Computed values

Task: estimate the r²SCAN+rVV10 result for a free-standing (0001) film of 6 cation layers cut from α (corundum, R-3c) Ga2O3 (indexed on a 5.0 × 5.0 × 13.4 Å cell, with 1 HF taken up on each face per 22 Å² cell) (remark: not checked against measurements).
Answer: surface stress fxx (x along the 4.99 Å cell edge, tensile > 0) -1.72 N/m, τ⊥ (surface stress normal to the 4.99 Å cell edge, tension positive) -1.93 N/m and absolute shear surface stress along the 4.99 Å lattice vector 1.02 N/m